Computed values

* GaAl3As2Sb2 (P-4m2), neutral Al-on-As antisite, 32-atom cell, from the pure elements: r²SCAN+SOC (remark: doubtful: it includes the strain energy of another functional's geometry) defect formation energy 3.56 eV
* ordered Cd₀.₇₅Hg₀.₂₅Te (Pmm2, #25), neutral tellurium vacancy (V_Te) (next to 3 Cd and 1 Hg), 32-atom cell, μ_i = μ_i(pure element): HSE defect formation energy 2.06 eV